Calculated properties

monoclinic Ag₃Br₂Cl₆Re in C2/m
functional: r2SCAN+rVV10
(ρλ)_max (worst transport axis): 232 ×10⁻¹⁶ Ω m²
degree of transport spin polarisation: 100 %

monoclinic Ag₃As₂Ba in C2/m
functional: DFT (r2SCAN)
(ρλ)_max (worst transport axis): 121 ×10⁻¹⁶ Ω m²

trigonal As₂HfMn in P-3m1
functional: DFT (r2SCAN)
(ρλ)_max (worst transport axis): 39.1 ×10⁻¹⁶ Ω m²
degree of transport spin polarisation: 13 %

orthorhombic B₂Ir₂RhSc in Cmmm
functional: DFT (r2SCAN)
(ρλ)_max (worst transport axis): 24.8 ×10⁻¹⁶ Ω m²

Y4AlSi4 in C2/m
functional: DFT (r2SCAN)
(ρλ)_max (worst transport axis): 32.0 ×10⁻¹⁶ Ω m²

orthorhombic Pt₂SiY in Cmcm
functional: DFT (r2SCAN)
(ρλ)_max (worst transport axis): 31.4 ×10⁻¹⁶ Ω m²

NbFe2Pt3 in P4/mmm
functional: DFT (r2SCAN)
(ρλ)_max (worst transport axis): 55.7 ×10⁻¹⁶ Ω m²

orthorhombic Pd₃SnSr₃ in Cmcm
functional: DFT (r2SCAN)
(ρλ)_max (worst transport axis): 67.0 ×10⁻¹⁶ Ω m²

monoclinic WZr₅ in Cm
functional: DFT (r2SCAN)
(ρλ)_max (worst transport axis): 15.9 ×10⁻¹⁶ Ω m²

monoclinic Co₂Ir₅La₁₂ in C2/m
functional: DFT (r2SCAN)
(ρλ)_max (worst transport axis): 35.9 ×10⁻¹⁶ Ω m²

trigonal Au₃Sn₂ in P-3m1
functional: DFT (r2SCAN)
(ρλ)_max (worst transport axis): 12.4 ×10⁻¹⁶ Ω m²

hexagonal In₃La₅Mg in P6₃/mcm
functional: DFT (r2SCAN)
(ρλ)_max (worst transport axis): 52.4 ×10⁻¹⁶ Ω m²

monoclinic Rh₅Zn in C2/m
functional: DFT (r2SCAN)
(ρλ)_max (worst transport axis): 9.79 ×10⁻¹⁶ Ω m²

monoclinic ordered SrGe₀.₅Si₀.₅ in P2₁/m
functional: DFT (r2SCAN)
(ρλ)_max (worst transport axis): 90.0 ×10⁻¹⁶ Ω m²

monoclinic Ca₄InMg in C2/m
functional: DFT (r2SCAN)
(ρλ)_max (worst transport axis): 32.4 ×10⁻¹⁶ Ω m²

rhombohedral Ca₃Ni₂Zn₇ in R-3m
functional: DFT (r2SCAN)
(ρλ)_max (worst transport axis): 17.9 ×10⁻¹⁶ Ω m²

monoclinic GeLa₆S₃Se₂ in C2/m
functional: r2SCAN+rVV10
(ρλ)_max (worst transport axis): 35.2 ×10⁻¹⁶ Ω m²

HfZrPd4Ga2 in P-6m2
functional: DFT (r2SCAN)
(ρλ)_max (worst transport axis): 18.1 ×10⁻¹⁶ Ω m²

CaMg2Au4In in R-3m
functional: DFT (r2SCAN)
(ρλ)_max (worst transport axis): 13.6 ×10⁻¹⁶ Ω m²

tetragonal Ce₂P₄Rh₃Ru in P-4m2
functional: DFT (r2SCAN)
(ρλ)_max (worst transport axis): 29.3 ×10⁻¹⁶ Ω m²

monoclinic CoNi₂Pt₈ in C2/m
functional: DFT (r2SCAN)
(ρλ)_max (worst transport axis): 15.3 ×10⁻¹⁶ Ω m²
degree of transport spin polarisation: -3 %

orthorhombic Pt₄Si₄Y₃ in Immm
functional: DFT (r2SCAN)
(ρλ)_max (worst transport axis): 23.8 ×10⁻¹⁶ Ω m²

HfAgGe in I4/mmm
functional: DFT (r2SCAN)
(ρλ)_max (worst transport axis): 29.1 ×10⁻¹⁶ Ω m²

tetragonal Co₂ScTi in P4/mmm
functional: DFT (r2SCAN)
(ρλ)_max (worst transport axis): 12.2 ×10⁻¹⁶ Ω m²
degree of transport spin polarisation: 70 %

LaPdO3 in Pnma
functional: DFT (r2SCAN)
(ρλ)_max (worst transport axis): 50.0 ×10⁻¹⁶ Ω m²

trigonal O₆SnTeYb in P312
functional: DFT (r2SCAN)
(ρλ)_max (worst transport axis): 101 ×10⁻¹⁶ Ω m²

monoclinic FeMnZr in Pm
functional: DFT (r2SCAN)
(ρλ)_max (worst transport axis): 34.3 ×10⁻¹⁶ Ω m²
degree of transport spin polarisation: 28 %

orthorhombic Pd₅Sc₂Ti in Pbam
functional: DFT (r2SCAN)
(ρλ)_max (worst transport axis): 21.2 ×10⁻¹⁶ Ω m²

orthorhombic AuV₃ in Cmmm
functional: DFT (r2SCAN)
(ρλ)_max (worst transport axis): 24.4 ×10⁻¹⁶ Ω m²

orthorhombic HfSc₃Zr₂ in Pmmn
functional: DFT (r2SCAN)
(ρλ)_max (worst transport axis): 20.5 ×10⁻¹⁶ Ω m²

monoclinic MoNbW₄ in C2/m
functional: DFT (r2SCAN)
(ρλ)_max (worst transport axis): 10.0 ×10⁻¹⁶ Ω m²

hexagonal Cu₄Si₂Ti₃ in P-62m
functional: DFT (r2SCAN)
(ρλ)_max (worst transport axis): 28.3 ×10⁻¹⁶ Ω m²